Simulation summary

According to HSE, wolframite-type scandium tantalate (biaxial ε_∥ = -0.75%, (010) plane) has a cell volume per atom of 11.5 Å3/atom.